At the RPBE//rev-vdW-DF2 level, the reaction Sc(Me-amd)Cp2* → ScCp2* + Me-amd* on Al/Sc-terminated Al3Sc(111) precovered with 6.9 CH3 per nm² (2.03 nm² cell, Me-amd: N,N'-dimethylacetamidinate) (remark: the layer rearranges into a higher form than its reference, and a lower one may exist; DFT didn't follow the whole path; it binds differently on the clean surface; the clean surface's value is doubtful) shows a change in transition-state energy from the clean surface, with both energies relative to the gas of 3.46 eV. At the rev-vdW-DF2 level, CH3NH2 adsorbed on Pt(111) shows a ΔZPE_ads of 0.1 eV, a net Bader charge of the adsorbate of 0.29 e, a work function change upon adsorption at one adsorbate per 1.29 nm² of -0.99 eV and a maximum harmonic vibrational wavenumber of the adsorbate of 3385 cm-1. At the transition-state theory on HSE06-D3(BJ)//r2SCAN+rVV10 with a CCSD(T) cluster correction level, the reaction O-SiH3* + iPrOH → O-SiH2(OiPr)* + H2 (co-reactant's ligand exchange; following O-H* + SiH3(NiPr2) → O-SiH3* + HNiPr2; the grafted Si is bonded to one O of the surface) on α-cristobalite SiO2(101) with 4.9 single silanols per nm² (1.63 nm² cell) (remark: r2SCAN+rVV10 missed its lab check on barriers; a higher saddle may lie on the way) shows a base-10 logarithm of the forward reaction rate constant (s⁻¹) from the adsorbed complex at 300 °C of -2.0 and a base-10 logarithm of the forward reaction rate constant (s⁻¹) from the adsorbed complex at 400 °C of 0.0. According to TASK on r2SCAN geometries, InAlP₂ (P-4m2) with 3.12% of the P sites occupied by Te (6.8×10²⁰ cm⁻³) (ordered alloy phase, periodic dopants in the neutral charge state, undoped r2SCAN lattice vectors, spin-orbit effects omitted) (remark: the same calculation in HSE06 missed its lab check) has a m_opt,∥c (undoped host, RBA, matched electron concentration) of 0.373 m₀ and a Drude effective mass transverse to the c axis of the dopant-free host with the same number of electrons in rigid bands of 0.539 m₀. At the r2SCAN+rVV10//rev-vdW-DF2 level, the reaction Mo(CH2CHCH2)Cp(CO)2* → Mo(cyclo[CCHCHCHCH])(CH2CHCH2)(CO)2* + H* on Mo(321) (remark: the same calculation in rev-vdW-DF2 missed its lab check; an adsorbate's ring lies on the surface, and has nearly left its metal) shows an Ea from the adsorbed reactant of 0.95 eV. At the r2SCAN+rVV10 level, a regular Si-O bond near the interface of SiO₂ on Si₀.₅Ge₀.₅(001) strained to Si (0.8 Å into the amorphous SiO2 from interface 1, total charge 0, reaction: among the atoms of Si-O + H2O, a step that breaks O-H and forms Si-O, Si-O and O-H) (remark: one path at one site in one model; not checked against measurements) shows an energy change of the reaction (products minus reactants) of 1.33 eV. According to r2SCAN, P on N's site next to interstitial F in wurtzite GaN in P63mc (charge +3, C1 symmetry, local vibrational mode: the highest of 5, mainly a stretch of N-P) (remark: the structure may be metastable in r2SCAN) has a harmonic wavenumber of 854 cm-1 and a harmonic vibrational frequency with one ¹⁴N atom 1.71 Å from the defect's P replaced by ¹⁵N of 834 cm-1. At the r2SCAN+rVV10 level, NF₃ adsorbed on Ge(100)-(2×1) with one OH and one H per dimer, all OH on the same side of the row (coverage 0.78 per nm², reacted: split into NF2 (on Ge) and F (on Ge), 1 F-N bond opened) (remark: not checked against measurements; other products may be lower) shows an E_ads for reactive adsorption from the gas phase (negative if exothermic) of -2.43 eV. According to r2SCAN+rVV10, a Se vacancy with added H near the interface of amorphous Al2O3 on monolayer WSe2 (1.6 Å into the monolayer WSe2 from interface 1) (remark: one site in one model; includes a wider rearrangement of the stack; the passivant doesn't stay bonded at the defect; the defect moves or rebonds away from this site; its depth differs with its charge; not checked against measurements) has a binding energy (positive if bound) relative to interstitial H 0.4 Å into the amorphous Al2O3 (Fermi level at the VBM of monolayer WSe2) of 0.17 eV and a binding energy (positive if bound) relative to interstitial H 0.4 Å into the amorphous Al2O3 (Fermi level at mid-gap of monolayer WSe2) of 0.17 eV. According to binary-encounter-Bethe (BEB) theory on G0W0 levels//ωB97X-D3(BJ), gaseous SO2F (name: fluorodioxosulfur) (remark: this method missed its lab check) has a maximum total EI cross section of 6.52 Å². According to HSE06, a Si dangling bond (backed by two Si and one O) with added OH near the interface of HfO2/SiO2 on Si(001) (0.5 Å deep in Si, interface 4, bottom Si(001)/SiO₂ interface) (remark: one site in one model; the site was built around H, so may be tight; a lower structure may be missing; not checked against measurements) has an E_bind (>0 = bound) relative to free OH•, charge 0 before and after of 5.17 eV, an Eb(OH) relative to the isolated OH radical, Eb > 0 if bound, EF = EV of Si of 4.93 eV, an OH binding energy vs. the free radical, positive when bound, EF at Si mid-gap of 5.17 eV and an OH-radical binding energy, positive if bound, Fermi level at the conduction-band bottom of Si of 5.14 eV. According to HSE06, the Li-Al pair (Li_Zn–Al_Zn) in InGaZnO₄ in P2/m (Ga and Zn ordered in rows, charge +1, spin 1/2, about C1 symmetry, nucleus: Al with 5 O at 1.80 to 2.09 Å, part of the defect, 4.14 Å from the atom with the most spin) (remark: the isotropic part lacks core polarization) has an isotropic hyperfine parameter a for ²⁷Al of -0.56 MHz and a ²⁷Al anisotropic hyperfine constant b (A∥ = a + 2b) of 0.25 MHz. At the r2SCAN level, diffusion of the pair of substitutional Ni and a vacancy on Cu sites along the (211) twin boundary in θ-CuAl2 (remark: not checked against measurements) shows a segregation energy of the defect from the CuAl₂ lattice interior (negative = trapped at the boundary) of -0.50 eV. At the HISS level, a vacancy of B in BN in F-43m (net spin 1 μB at charge -2 and 0 μB at charge -3) (remark: this method missed its lab check) shows a (-2/-3) thermodynamic transition level above the valence band edge of 3.91 eV and a (-2/-3) thermodynamic transition level below the conduction band edge of 2.74 eV. According to r2SCAN ΔSCF on r2SCAN+rVV10 geometries, a Ti atom (in Cl3Ti; bonded to 3 Cl, and to 3 Au of the surface) of the adsorbed product of the step TiCl4 → TiCl3* + Cl* on clean Au(111) (surface concentration Γ = 0.86 nm⁻²) (remark: its lab check passed, but had no case like this; the real surface's full reconstruction is left out; its calibration, in a metal, may not carry over; the product may have lower forms; less sure for a transition metal in a compound) has a Ti 2p3/2 binding energy (referenced to the Fermi level, calibrated to one measured line) of 455.63 eV. At the r2SCAN level, a Ga atom (bonded to 4 O; 3.82 Å from the defect) at interstitial H (charge -1; as a hydroxyl; nearest metals Zn at 2.4 Å, In at 2.5 Å, Zn at 2.7 Å, In at 2.9 Å and In at 3.0 Å) in amorphous In-Ga-Zn oxide (In:Ga:Zn = 2:1:2) (remark: not checked against measurements; a learned potential made the glass; it may ionize in a larger cell; metals trap two of the electrons, and in HSE06 such forms are almost never as stable as charge +1; without the cell's charged background, about 0.2 eV higher per unit of positive charge; with the core hole its sign may differ) shows a Ga 1s XPS binding energy shift (initial-state approximation) referenced to the mean of all Ga sites in the defect-free film of -0.27 eV and an initial-state contribution to the Ga 1s binding energy shift, referenced to the same atom with no defect present of -0.37 eV. At the TASK level, interstitial O near the interface of Al2SiO5 on GaN(0001) (3.1 Å into the amorphous Al2SiO5 from interface 2, the N face, (000-1), of GaN against Al2SiO5, bonded to 1 Al + 1 O at charge +1, bonded to 1 Al + 1 Si at charge -2) (remark: one site in one model; the defect moves or rebonds away from this site; the same calculation in HSE06 missed its lab check) shows an effective correlation energy U_eff at charge state 0 of 1.71 eV. According to optB88-vdW on rev-vdW-DF2 geometries, an ordered monolayer of the alcohol C10H5F17O (R-OH → RO* + ½ H2, R = 1H,1H,2H,2H-perfluorodecyl) on clean Ag(111) (surface density 2.32 molecules per nm², 1 in each cell) (remark: this kind of calculation missed its lab check; such changes were mostly too negative; noisy by about 0.05 eV) has a work function shift relative to the uncoated surface of -0.10 eV. According to DD-PBE0 on HSE06 geometries, the Y-Be pair (Y_Al–Be_Al) in wurtzite AlN (charge 0, spin 1/2, about C1 symmetry, nucleus: Y with 5 N at 2.13 to 2.87 Å, part of the defect, 2.19 Å from the atom with the most spin) has a ∫(ρ↑ − ρ↓) dV over the atom's Voronoi cell of 0.056 electrons. At the RPBE//rev-vdW-DF2 level, the dissociation of adsorbed Rh(CH₂CHCH₂)(CO)₂ into adsorbed Rh(CH₂CHCH)(CO)₂ and H on CO-precovered Rh(211) (7.5 CO per nm²) (supercell area of 1.07 nm²) (remark: the barrier may be too high, as the path starts above the reactants' lowest state; the layer rearranges into a higher form than its reference, and a lower one may exist; it binds differently on the clean surface) shows a change in transition-state energy from the clean surface, with both energies relative to the gas of 3.67 eV. At the r2SCAN ΔSCF on r2SCAN+rVV10 geometries level, a C atom (in a molecule with no bond to the surface; bonded to 3 H and Si; one of 3 alike) of intact adsorbed trimethyl(pyrrolidino)silane on 1 ML H(fcc)/Ru(0001) (surface concentration Γ = 0.99 nm⁻²) (remark: its lab check passed, but had no case like this; the hole is probably overscreened in this small cell) shows a C 1s binding energy (referenced to the Fermi level, calibrated to one measured line) of 283.75 eV. At the optB88-vdW on rev-vdW-DF2 geometries level, an ordered monolayer of the alkyne C6H10 (R-C≡CH → RCC* + ½ H2, R = butyl) on clean Al(111) (surface density 4.15 molecules per nm², 2 in each cell) (remark: not checked against measurements; noisy by about 0.05 eV) shows a substrate work function before coating of 4.22 eV. At the r2SCAN+rVV10 level, the polar Pca2₁ phase of HfO₂ with 6.25 cat.% Lu and compensating vacancies on 1.56% of O sites (0% biaxially strained (111) film, disorder represented by a single Hf₃₀Lu₂O₆₃ SQS, concerted polarization flip via Pbcm as the oxygens pass between cations from one side of their plane to the other) shows a volume per cation at the transition state of 32.82 Å3 and a computed band-gap energy (at the transition state) of 3.8 eV. According to PBEsol ΔSCF on r2SCAN+rVV10 geometries, a C atom (bonded to 2 H and 2 C) of intact adsorbed EtCOOH on Ir(111) slab with a p(2×2) array of O adatoms in threefold fcc positions (¼ monolayer) (surface concentration Γ = 0.98 nm⁻²) (remark: not checked against measurements; at best metastable, as a reacted form is lower; the hole is probably overscreened in this small cell) has a core-level C 1s binding-energy shift (relative to C bonded to 2 H and 2 C in gaseous EtCOOH, after adding the adsorbate-free surface's work function) of -0.36 eV.